{"formula": "Na₅InO₄", "sg": "No. 59", "xc": "HSE06", "theoretical band gap [eV]": 3.31}
{"formula": "K₂ZnI₄ (dipotassium tetraiodozincate)", "sg": "No. 11", "xc": "HSE06", "theoretical band gap [eV]": 4.19}
{"formula": "Na2PdCl6", "sg": "R-3", "xc": "r2SCAN+rVV10", "theoretical band gap [eV]": 1.76}
{"formula": "Th₂Se₃S", "sg": "No. 26", "xc": "HSE06", "theoretical band gap [eV]": 1.16}
{"formula": "Ba2LuNbO6", "sg": "Fm-3m", "xc": "DD-RSH-CAM with spin-orbit coupling", "theoretical band gap [eV]": 5.67}
{"formula": "Tl2NbOF5", "sg": "I4mm", "xc": "HSE06", "theoretical band gap [eV]": 4.79}
{"formula": "Li₂TiGeO₅", "sg": "No. 2", "xc": "HSE06", "theoretical band gap [eV]": 4.60}
{"formula": "SrMgSiO4", "sg": "P212121", "xc": "r²SCAN", "theoretical band gap [eV]": 5.31}
{"formula": "BaSr₂Cl₆", "sg": "No. 164", "xc": "DD-r2SCANH with spin-orbit coupling", "theoretical band gap [eV]": 8.45}
{"formula": "Ge2SiO6", "sg": "Pmc21", "xc": "HSE06", "theoretical band gap [eV]": 4.49}
{"formula": "Rb2Sr(O2)2He", "sg": "I-42d", "xc": "DD-r2SCANH with spin-orbit coupling", "theoretical band gap [eV]": 7.53}
{"formula": "TlPd₂Se₃", "sg": "No. 164", "xc": "HSE06", "theoretical band gap [eV]": 0.10}
{"formula": "RbSr₂Nb₃O₁₀", "sg": "No. 123", "xc": "HSE06", "theoretical band gap [eV]": 2.91}
{"formula": "Lu₃GaO₆", "sg": "No. 148", "xc": "HSE06", "theoretical band gap [eV]": 5.59}
{"formula": "SeS2", "sg": "C2", "xc": "HSE06+D3", "theoretical band gap [eV]": 2.29}
{"formula": "Rb₃K₅S₄", "sg": "No. 215", "xc": "HSE06", "theoretical band gap [eV]": 3.09}